Calculated properties

CuHg2AlSe4 (No. 121) by GGA-PBEsol -> volume 25 Å³ per atom
Ti3ReSe8 (No. 164) by DFT-LDA -> computed Eg 0.0 eV